We ran HSE06 on In migration by the interstitial mechanism in α-quartz GeO2 [P3121] (path: the lowest for long-range travel along one line, charge +3) (remark: a rival form or path lies close; an unconfirmed saddle; not checked against measurements) and found that its migration volume (positive if pressure raises the barrier) is 4.0 Å³, its slope of the migration barrier with tensile biaxial strain in the (001) plane is -32 meV/%, its slope of the migration barrier with tensile strain under uniaxial stress along [100] (minimum over orientations) is -49 meV/% and its slope of the migration barrier with tensile strain under uniaxial stress along [100] (maximum over orientations) is 10 meV/%.